Computed values

With r²SCAN, we obtain for polar orthorhombic (Pca21) HfO2 with La on 12.5% of the cation sites and compensating vacancies on 3.12% of the O sites ((111) film at 0% biaxial strain, one quasi-random Hf28La4O62 cell) (remark: not checked against measurements) a calculated band gap (counting any defect levels) of 4.53 eV.
With HSE06 on r²SCAN+rVV10 geometries, we obtain for monoclinic (P21/c) ZrO2 with Ni on 6.25% of the cation sites and compensating vacancies on 3.12% of the O sites (stress-free, one quasi-random Zr30Ni2O62 cell) (remark: not checked against measurements) a calculated band gap (counting any defect levels) of 4.41 eV.
Calculations on wurtzite AlN with Zn on 8.33% of the cation sites and Zr on 8.33% of the cation sites (stress-free, one quasi-random Al40Zn4Zr4N48 cell) with HSE06 (remark: this method missed its lab check) yield a calculated band gap (counting any defect levels) of 3.61 eV.
Calculations on wurtzite GaN with Li on 4.17% of the cation sites and Nb on 4.17% of the cation sites (stress-free, one quasi-random Ga44Li2Nb2N48 cell) with HSE06 (remark: this method missed its lab check) yield a calculated band gap (counting any defect levels) of 3.03 eV.
Calculations on antipolar orthorhombic Pbca Hf₀.₅Zr₀.₅O₂ with a cerium cation fraction of 6.25% (film constrained in plane to the (111) net of the polar phase, biaxially strained by 0%, own lowest-energy orientation, alloy modeled by one Hf₁₅Zr₁₅Ce₂O₆₄ SQS) with r²SCAN (remark: not checked against measurements) yield a calculated band gap (counting any defect levels) of 2.45 eV.
With HSE06, we obtain for Na and In co-doped wurtzite ZnO (8.33% and 8.33% of cation sites, respectively) (fully relaxed, single Zn₄₀Na₄In₄O₄₈ SQS) (remark: this method missed its lab check) a calculated band gap (counting any defect levels) of 2.06 eV.
Calculations on w-GaN with a 180° domain wall on (213̄0) (IDB*, kink density 1 per 2.5 cells, wall displacement via kink migration, εxx = εyy = -3% with z along the polar axis) with HSE06 on r²SCAN+rVV10 geometries (remark: not checked against measurements; small changes of the gap are unreliable) yield a calculated band gap (of a single domain, on the supercell's k-mesh) of 3.33 eV, a calculated band gap (with the walls, on the supercell's k-mesh) of 3.42 eV, a valence-band offset relative to a single domain of -0.03 eV and a CBO relative to a single domain of 0.07 eV.
Calculations on Si-doped, O-deficient polar orthorhombic Pca2_1 ZrO₂ with Si on 6.25% of cation sites and uncompensated vacancies on 1.56% of O sites (0 GPa, one Zr₃₀Si₂O₆₃ quasirandom supercell, spatially uniform +P to −P switching, cross-plane oxygen motion through Pbcm) with HSE06 on r²SCAN+rVV10 geometries yield a calculated band gap (at the transition state) of 1.93 eV.
With HSE06 on r²SCAN+rVV10 geometries, we obtain for antipolar orthorhombic Pbca Hf₀.₅Zr₀.₅O₂ with a gadolinium cation fraction of 6.25% and a compensating oxygen-vacancy concentration of 1.56% of O sites (film constrained in plane to the (111) net of the polar phase, biaxially strained by +3%, own lowest-energy orientation, alloy modeled by one Hf₁₅Zr₁₅Gd₂O₆₃ SQS) (remark: not checked against measurements; 4f levels left out) a calculated band gap (counting any defect levels) of 5.45 eV.
With HSE06 on r²SCAN+rVV10 geometries, we obtain for the tetragonal polymorph of HfO₂ (P42/nmc) with 3.12% of its cation sites taken by Al and 3.12% by Ta (fully relaxed, single Hf₃₀AlTaO₆₄ SQS) (remark: not checked against measurements; the tetragonal cell is distorted, and is tetragonal only on average) a calculated band gap (counting any defect levels) of 5.66 eV.
With DD-PBE0 on r²SCAN+rVV10 geometries, we obtain for Zr-alloyed RP Sr₂TiO₄ (1 Ti → Zr per 4 f.u.) (unstressed P4/m structure) (remark: not checked against measurements) a calculated band gap of 3.91 eV.
With HSE06 on r²SCAN+rVV10 geometries, we obtain for La-doped wurtzite Al₀.₇₅Sc₀.₂₅N with La on 8.33% of cation sites ((0001) film, -2% epitaxial strain, one Al₃₂Sc₁₂La₄N₄₈ SQS supercell) (remark: this method missed its lab check) a calculated band gap (counting any defect levels) of 3.85 eV.
Calculations on P21/c ZrO₂ with 6.25% of the cations replaced by Si (film constrained in plane to the (001) net of the polar phase, biaxially strained by +2%, own lowest-energy orientation, alloy modeled by one Zr₃₀Si₂O₆₄ SQS) with HSE06 on r²SCAN+rVV10 geometries (remark: not checked against measurements) yield a calculated band gap (counting any defect levels) of 5.43 eV.
With r²SCAN+rVV10, we obtain for wurtzite AlN with Gd on 25% of the cation sites (stress-free, one quasi-random Al36Gd12N48 cell) (remark: the same calculation in HSE06 missed its lab check; 4f levels left out) a calculated band gap (counting any defect levels) of 3.12 eV.
With LDA, we obtain for tetragonal (P42/nmc) ZrO2 with Si on 12.5% of the cation sites, with the dopants filling adjacent cation planes in turn, normal to the polar phase's c axis (stress-free, Zr28Si4O64 cell) (remark: not checked against measurements) a calculated band gap (counting any defect levels) of 3.85 eV.
Calculations on monolayer MoS2 on a polar monolayer of CuInP2Se6 (2×2 on 1×1 cells, the polar layer strained to fit, the polar layer's dipole towards MoS2, which lies on its side with the Cu) with r²SCAN+rVV10 (remark: not checked against measurements) yield a calculated band gap of 1.25 eV.